First-principles data

Task: estimate the HSE06 result for Ti₃CoIr₂Rh₃Al₃ (Imm2).
Answer: density of states within about 0.4 eV of the Fermi level 0.226 states/eV per atom and energy of mixing from TiIrRhAl and TiCoRhAl in the I-4m2 structure 68.44 meV/atom

Q: What does rev-vdW-DF2 give for Mg₆Pd₂Zn (P-3m1)?
A: The density of states within about 0.2 eV of the Fermi level is 0.256 states/eV per atom.

Q: What does r2SCAN give for the point defect Sc(Hf) (site 2 of 2) in Hf₂Ta₃VC₆ (P3m1) (1 in every 8 substituted) (remark: doubtful)?
A: The substitution energy is 0.20 eV.

Q: What does PBEsol give for the point defect V(Ag)⁰ (4-fold site) in Ag₅F₃Br₂ (C2/m) (periodic cell with 30 atoms)?
A: The theoretical gap between filled and empty levels is 0.000 eV.

Task: estimate the HSE06 result for the (11-20) surface of InAuCuBi (P3m1) (6.5 Å film).
Answer: density of states within about 0.2 eV of the Fermi level 0.439 states/eV per atom

Task: estimate the HISS+SOC result for the (010) surface of Cd4S3Te (Cm) (10.6 Å film).
Answer: theoretical band gap 2.61 eV

Q: What does optB86b-vdW give for the (010) surface of TaW2Mo (Imm2) (9.0 Å film) (remark: doubtful: it includes the strain energy of another functional's geometry)?
A: The surface energy is 3.34 J/m².

Q: What does rSCAN give for Mg₄Hf₃ZrRh₄Ga₄ (P-43m)?
A: The density of states within about 0.4 eV of the Fermi level is 0.423 states/eV per atom.

Q: What does PBEsol give for the point defect Ti(Zr)⁰ in Zr₂Ti₃N₅ (Immm) (periodic cell with 50 atoms)?
A: The density of states within about 0.4 eV of the Fermi level is 0.416 states/eV per atom.

Q: What does HSEsol give for Cr₂WMoN₄ (11-20) (P-6m2) (slab thickness = 4.2 Å)?
A: The work function is 4.11 eV.

Task: estimate the PBEsol result for Cu₃ZnAl₂ (001) (Imma) (slab thickness = 18.8 Å).
Answer: surface energy 1.13 J/m²

Q: What does HSE06 give for a (10-10) surface slab of AlSiO₃ (roughly 8 angstroms thick, using the ordered phase's crystallographic axes, outermost oxygen atoms replaced by tellurium)?
A: The theoretical smallest direct gap is 1.799 eV.

Task: estimate the r²SCAN+SOC result for Au₂Bi₃ (P6₃/mmc).
Answer: density of states within about 0.4 eV of the Fermi level 0.414 states/eV per atom

Q: What does LDA give for the point defect v(Te)⁰ (site 5 of 10) in HfVPd₃Te₁₀ (P1) (30-atom supercell, referenced to the pure elements) (remark: doubtful: it includes the strain energy of another functional's geometry)?
A: The formation energy is 1.70 eV.

Q: What does HSE06 give for a (100) surface slab of HfNbPd (roughly 8 angstroms thick, using the ordered phase's crystallographic axes, outermost palladium atoms replaced by platinum)?
A: The theoretical band gap is 0.00 eV.

Task: estimate the r²SCAN+rVV10 result for a neutral O vacancy in ZnMnAsO (P4mm) (32-atom cell).
Answer: net spin moment of the cell 0.000 μB and largest spin moment on one atom 3.872 μB